PBEsol+DMFT predicts that γ-Nb4N3 has a largest lasting moment of a d shell in the paramagnet of 0.072 μB, a largest instantaneous moment of a d shell of 1.631 μB and a mass enhancement of the quasiparticles of 1.100. PBEsol gives RhCoP in #216 an energy of formation of -0.69 eV/atom. r2SCAN predicts that ordered Sn0.25Si0.75 in #59 (cell parameters taken from GeSi3) has a mean distance to the nearest neighbour of 2.312 Å and a mean distance from the Sn site to its 4 nearest neighbours of 2.482 Å. LDA gives 3R-molybdenum diselenide (uniaxially strained by -1% along [11-20]) a lowest optical phonon at the zone centre (negative if imaginary) of 168.5 cm⁻¹. HSE12s gives In4Al2AsP5 in P3m1 a theoretical smallest direct gap of 1.532 eV. HSE06 gives Rb2ZnGeSe4 in #121 a theoretical smallest direct gap of 3.068 eV. PBEsol predicts that RbKCd2Cl4Br2 in I4/mmm has a transverse speed of sound in a polycrystal of 1.914 km/s and an elastic Debye temperature of 207.6 K. PET-MAD-S 1.6 (machine-learned potential) gives TiSiC2 in #156 (remark: without LO-TO splitting) a top optical phonon of 788 cm-1. rVV10 gives Al3VO4Cl4 in #42 (cell parameters taken from Sc3VO4Cl4) a largest spin moment on one atom of 1.639 μB. Experimentally, KPF6 (phase not stated) has a formation enthalpy of -2337 kJ/mol. r2SCAN predicts that KPF6 in R-3 has an energy of formation of -3.02 eV/atom. LAK gives Sc2HfWO in #123 (remark: doubtful: it includes the strain energy of another functional's geometry) an energy of formation of -1.07 eV/atom. PBEsol predicts that Cd4BeTe5 in #44 has a volume of 31.4 Å³/atom. HSE06 gives Ti3Ir2NiAl3 in #189 (+4.5% (0001) biaxial strain, out-of-plane dimension fixed) a theoretical band gap of 0.00 eV. PBEsol0 predicts that SrCaSn in F-43m (remark: without LO-TO splitting) has a top optical phonon of 154 cm-1. r2SCAN predicts that Rh7Al in Fm-3m has an energy of formation of -0.28 eV/atom. r2SCAN+D3(BJ) gives AuBS2 in I-42d (remark: without LO-TO splitting) a top optical phonon of 631 cm-1.